Calculated properties

Within r2SCAN with HSE06 band edges, a Ca_{Zr} center in Zr2CaTeO8 [Cmmm] is found to have a N_unpaired (q = 0) of 0.00, a N_unpaired (q = -1) of 1 and a N_unpaired (q = -2) of 0.00.
Within r2SCAN with HSE06 band edges, an O_{i} center in Al14Ca11O32 [C2] is found to have a N_unpaired (q = +1) of 1, a N_unpaired (q = 0) of 0.00, a N_unpaired (q = -1) of 1 and a N_unpaired (q = -2) of 0.00.